DFT results

* CH3CCHC(CH3)O adsorbed on Al-terminated RuAl(100): optB88-vdW//rev-vdW-DF2 (remark: the same calculation in rev-vdW-DF2 missed its lab check) E_f [CH4(g)/H2O(g)/H2(g) reference] 3.57 eV
* bare Ru(0001), reaction Ru(cymene)(chd) → Ru(cymene)* + chd* (Ru(cymene)(chd) = (1,3-cyclohexadiene)(p-cymene)ruthenium) at a full inhibitor layer of aniline (bound by aniline → C6H6N* + ½ H2; 1.9 per nm²), 1.57 nm² cell: r2SCAN+rVV10 (remark: not checked against measurements; a spectator ligand has slipped on or left its metal) E(adsorbed products) − E(separated reactants) 0.07 eV
* elementary step Al(CH3)2Cl* + * → Al(CH3)2* + Cl* on θ-CuAl2(001) with Al termination: r2SCAN+rVV10//rev-vdW-DF2 (remark: this method puts whole depositions too far uphill) reaction energy with each species adsorbed separately 0.33 eV
* bare anatase TiO2(101), ordered monolayer of the thiol C12H10S (R-SH → RS* + H*, R = biphenyl-4-yl, H* on a surface anion), 5.17 molecules per nm², 2 per cell: optB88-vdW on rev-vdW-DF2 geometries (remark: not checked against measurements) monolayer formation energy per molecule from the uncoated substrate and the vapor (negative values favorable) -1.18 eV
* SiH2N(C(CH3)(NCH(CH3)2))(CH(CH3)2)* on Co/Si-terminated CoSi2(110): optB88-vdW//rev-vdW-DF2 (remark: the same calculation in rev-vdW-DF2 missed its lab check) reaction energy of formation from gaseous CH4, NH3, SiH4 and H2 4.41 eV
* hydroxylated α-cristobalite SiO2(101) (single silanols, 4.9 OH/nm²), reaction O-H* + TiF4 → O-TiF3* + HF (first ligand exchange), in-plane supercell area of 1.63 nm²: transition-state theory on HSE06-D3(BJ)//r2SCAN+rVV10 (remark: r2SCAN+rVV10 missed its lab check on barriers; the products lie above the transition state) log10 of the rate constant (s⁻¹) for reaction from the adsorbed state at 400 °C 6.2
* amorphous InGaZnO_x (In/Ga/Zn molar ratio 3/2/1), Ga atom (bonded to 4 O; 2.44 Å from the defect) at an O vacancy holding one H (charge -1; as H on metal; the missing O was bonded to 3 In and 1 Ga; nearest metals Ga at 1.6 Å, In at 1.7 Å, In at 2.3 Å, In at 2.5 Å and Ga at 3.7 Å): HSE06 on r2SCAN geometries (remark: such values missed their lab check; a learned potential made the glass; it may ionize in a larger cell; metals trap two of the electrons, and in HSE06 such forms are almost never as stable as charge +1) C_Q(⁷¹Ga) -19.7 MHz
* the gas-phase ion-pair formation e⁻ + YH(OMe)2 → YH(OMe)⁺ + OCH3⁻ + e⁻: B2GP-PLYP-D3(BJ)//ωB97X-D3(BJ) (remark: not checked against measurements) 0 K thermochemical threshold energy 9.19 eV
* intermediate in the aqueous cleavage of the Ge-Si bond of GeH(GeH3)(SiH3)-SiH3 (a cluster model of SiGe) by water, 3 further explicit waters, in pure water, direct path with no adduct; at this point: with the bond broken and a new group on the center: B3LYP-D4/C-PCM d(Ge–Si) for the bond to the leaving group 4.337 Å, d(Ge–O) of the new bond 1.924 Å, ∠(new ligand–central atom–leaving group) 79 degrees
* aqueous cleavage of the Ge-H bond of GeH(GeH3)2-H (a cluster model of germanium) by HF2⁻ with NH4⁺, 3 more waters included explicitly, 1 mol dm⁻³ etchant with its components already associated, proceeds directly with no adduct: ωB97M-V/C-PCM//B3LYP-D4 (remark: this method missed its lab check) Gibbs free energy of the reactant complex relative to the separated reactants at 25 °C 45.1 kJ/mol, Gibbs energy of the transition state relative to the separated reactants (2 Ge-F bonds form, Ge-H breaks and H transfer, 25 °C) 146.0 kJ/mol, ΔG(separated reactants → product complex) at 25 °C 26.3 kJ/mol
* trigonal Ta2N [No. 164], randomly placed Si atoms on Ta sites, c = 3.0/100 per lattice site, or 5% relative to Ta sites only: DFT (PBEsol) (remark: many defects may have changed form on relaxing) typical spacing from one silicon atom to the closest other silicon atom 3.85 Å, typical nearest-neighbor distance from Si to N 2.01 Å, typical nearest-neighbor distance from Si to Ta 2.58 Å, typical spacing from one nitrogen atom to the closest other nitrogen atom 3.02 Å, typical nearest-neighbor distance from N to Ta 2.15 Å, typical spacing from one tantalum atom to the closest other tantalum atom 2.94 Å
* gaseous CoCp(NH3), name: ammine(cyclopentadienyl)cobalt: ωB97M-V//ωB97X-D3(BJ) (remark: a structure keeps a stray imaginary mode; the ion is at best metastable) Co 4s weight in the excess-electron MO of the fragmented anion 77 %, fraction of the fragmented anion's excess-electron orbital lying outside the occupied free-atom shells 20 %, square root of the mean-square radius of the fragmented anion's excess-electron orbital 2.3 Å
* gas-phase dissociative electron attachment e⁻ + InCl(NEtMe) → In(NEtMe)⁻ + Cl: PBE0-D3(BJ)//ωB97X-D3(BJ) (remark: not checked against measurements) 0 K thermochemical threshold energy 2.33 eV
* homogeneous gas reaction in which Hf(CH3O)4 and Si2H6 swap ligands to yield HfH(CH3O)3 and CH3OSiH2SiH3: transition-state theory with Eckart tunneling on ωB97M-V//ωB97X-D3(BJ) (remark: not checked against measurements) base-10 logarithm of the high-pressure-limit probability of reaction per collision at 100 °C -10.0, base-10 logarithm of the high-pressure-limit probability of reaction per collision at 200 °C -8.6, base-10 logarithm of the high-pressure-limit probability of reaction per collision at 300 °C -7.9, base-10 logarithm of the high-pressure-limit probability of reaction per collision at 400 °C -7.3
* C2H3N binding to [Ga(H2O)6]³⁺ in water (giving [Ga(C2H3N)(H2O)5]³⁺ + H2O), ligand, in any protonation state: acetonitrile: ωB97M-V/SMD//B3LYP-D4 with 12 explicit outer waters (remark: this method missed its lab check; the method's mean absolute error on like measurements is 1.8 log units; a structure keeps a stray imaginary mode) log10 K_assoc at T = 25 °C -2.4, standard reaction free energy ΔG° at 25 °C 13.7 kJ/mol
* the reaction Ru(Me-amd)* + H* → Ru* + HMe-amd* on Ru/Si-terminated CsCl-type RuSi(110), HMe-amd: N,N'-dimethylacetamidine, Me-amd: N,N'-dimethylacetamidinate: rev-vdW-DF2 (remark: this method puts whole depositions too far uphill) reaction energy with each species adsorbed separately 0.59 eV